- MnRu3Al2 (P4/mmm): SevenNet-l3i5 (machine-learned potential) (remark: not the ground state) heat of formation -0.52 eV atom⁻¹